Simulation summary

Calculations on orthorhombic Be2SnSiN4 [Aem2] with DFT (LDA) yield a mass per unit volume of 4.878 g cm⁻³, a mean nearest-neighbour distance of 1.766 Å, a cell length a of 5.991 Å, a b lattice parameter of 5.945 Å and a unit cell dimension c of 8.443 Å.